Calculated properties

ScPdSn4 in #140 | r2SCAN | CIE L*: 80 | redness (a*): 1 | b* (CIELAB color): 3 | CIELAB chroma: 3
C18H18N2 in #2 | r2SCAN+rVV10 | hole effective mass at 9° from [011]: 0.63 m_e | hole effective mass m_h* at 8° from the (100) normal: 2.4 m_e | hole effective mass at 17° from [01−1]: 4.7 m_e